With r2SCAN+rVV10, we obtain for In2AuLiSe4 [I-42m] a calculated band gap of 0.6 eV.